First-principles data

(1 1 0)-oriented Ag1 B1 Se2 surface (I4̄2d) | r²SCAN | surface energy 0.18 J m⁻²
Cu2 S5 Sr2 Zr1 (C2/m) | r²SCAN, of the electrons alone, at long wavelengths | refractive index n 2.798 | optical birefringence 0.450
Mg1 Mn1 Te2 (P4̄m2) | r²SCAN+rVV10 | mean atomic volume 32.1 Å^3/atom
Ag3 Be1 Te4 (I4̄2m) | r²SCAN | magnetic moment per atom 0.00 μ_B/atom
Gd2HfN3 (C2/m) | r²SCAN | mean atomic volume 13.8 Å^3/atom
Cd8 Cr1 Hg3 Te12 (P1) | r²SCANh | formation energy per atom -0.48 eV per atom
Al1 Fe2 Re1 (P4/mmm) | r²SCAN | maximum local magnetic moment 2.47 μB | Js 0.00 T | absolute spin polarisation at the Fermi level 0.00 % | energy gain of the FM state over the most stable alternative spin configuration -330 meV per magnetic atom
Cu3 Ga2 O18 Se6 (P2₁/c) | r²SCAN | maximum local magnetic moment 0.67 μB | Js 0.00 T | energy gain of the FM state over the most stable alternative spin configuration -22 meV per magnetic atom